ordered Ta1.5Nb0.5WRe2 (I4/mmm)
functional: r2SCAN meta-GGA
modulus of rigidity (G): 151 GPa
elastic modulus: 389 GPa

Mg3Si2Te6 (P-31c)
functional: r²SCAN+rVV10
modulus of rigidity (G): 23 GPa
elastic modulus: 57 GPa

TeZn, (211) surface
functional: r²SCAN+rVV10
surface energy σ: 0.61 J m-2
lab value: TeZn (F-43m): surface energy 0.56 J/m² ((110) face, fracture energy, fracture experiments)

BaO (Cmcm)
functional: HSE06 hybrid DFT
computed bandgap: 3.91 eV
lab value: BaO (rocksalt, Fm-3m): band gap 4.0 eV

As2CaSn (I-42d)
functional: r2SCAN meta-GGA
ρ: 4.30 g cm⁻³
energy relative to competing phases: 102 meV atom⁻¹
cohesive energy per atom: 3.37 eV atom⁻¹

As3Sc5Se2 (P-3m1)
functional: r2SCAN meta-GGA
computed bandgap: 0.00 eV

Al2O4Pb (Cmcm)
functional: r2SCAN meta-GGA
electronic part of the relative permittivity at the r²SCAN level: 3.68

Y2ZnMn4Te4O24 (P-1), (001) surface, on: cation
functional: r²SCAN+U
adsorption energy E_ads of H2O on a surface metal or metalloid cation: -1.21 eV
adsorption energy E_ads of NH3 on a surface metal or metalloid cation: -1.72 eV
relative energy of adsorption ΔE_ad(H2O) − ΔE_ad(NH3) at a surface metal or metalloid ion: 0.51 eV